Computed values

r2SCAN molecular dynamics gives one impact of a neutral 8 eV He atom on pristine W(100) (incident along the normal, on a line that passes 0.19 Å from W 1.5 Å below the top and 0.21 Å from W 4.7 Å below the top, slab at 0 K, depths below the host's highest atom, negative above it) (remark: one trajectory, not a mean) a depth of the projectile at t = 0.7 fs of -2.82 Å, a depth of the projectile at t = 4 fs of -2.17 Å, a depth of the projectile at t = 7.4 fs of -1.52 Å, a depth of the projectile at t = 11.1 fs of -0.88 Å, a depth of the projectile at t = 15.3 fs of -0.24 Å and a depth of the projectile at t = 20.1 fs of 0.22 Å.
r2SCAN molecular dynamics gives one impact of a neutral 42 eV Ar atom on (0001)-oriented graphite (incident along the normal, on a line that passes 0.70 Å from C at the top and 0.72 Å from C at the top, slab at 0 K, depths below the host's highest atom, negative above it) (remark: one trajectory, not a mean) a depth of the projectile at t = 63.3 fs of -0.18 Å, a depth of the projectile at t = 84.9 fs of -0.81 Å, a depth of the projectile at t = 97.4 fs of -1.44 Å, a depth of the projectile at t = 108.5 fs of -2.07 Å, a depth of the projectile at t = 119.3 fs of -2.68 Å and a depth of the projectile at t = 130.5 fs of -3.33 Å.
r2SCAN molecular dynamics gives one impact of a neutral 4 eV Xe atom on bare Pt(111) (incident at 45° from the normal, on a line that passes 1.09 Å from Pt at the top and 1.00 Å from Pt at the top, slab at 0 K, depths below the host's highest atom, negative above it) (remark: one trajectory, not a mean) a depth of the projectile at t = 148.6 fs of -2.06 Å, a depth of the projectile at t = 178.6 fs of -2.16 Å, a depth of the projectile at t = 214.6 fs of -2.52 Å, a depth of the projectile at t = 250.6 fs of -2.94 Å, a depth of the projectile at t = 322.6 fs of -3.80 Å and a depth of the projectile at t = 358.6 fs of -4.23 Å.
r2SCAN molecular dynamics gives one impact of a neutral 25 eV Ar atom on F- and NH-containing amorphous Si₃N₄ after atomic rearrangement (incident along the normal, aimed at a point 0.1 Å from the middle of the widest gap between the top atoms, on a line that passes 0.24 Å from H 1.7 Å below the top and 0.37 Å from N 2.5 Å below the top, slab at 0 K, depths below the host's highest atom, negative above it) (remark: one trajectory, not a mean; a learned potential made the glass) a depth of the projectile at t = 41.4 fs of 1.94 Å, a depth of the projectile at t = 57.8 fs of 2.41 Å, a depth of the projectile at t = 97.6 fs of 2.30 Å, a depth of the projectile at t = 144.1 fs of 1.17 Å, a depth of the projectile at t = 184.5 fs of -0.01 Å and a depth of the projectile at t = 224 fs of -1.25 Å.